DFT results

formula & case & functional & remark & E$_a$,rev (from separately adsorbed products) [eV] \\
\hline
SiH$_2$Cl$_2$* → SiHCl$_2$* + H* on Si-terminated C54-TiSi$_2$(111) with preadsorbed CH$_3$CH(CH$_3$)O at 4.4 nm⁻² & 1.36 nm² cell & RPBE//rev-vdW-DF2 & the surface itself rearranges; the layer rearranges into a higher form than its reference, and a lower one may exist; an adsorbed state may be short-lived; the layer has a lower arrangement that the search missed; counts from the reactant's rearranged layer; the top may be too high, as its layer is in a higher form than the reactant's; the search may have missed a lower arrangement of the layer; getting through the layer probably has a higher barrier & 0.61 \\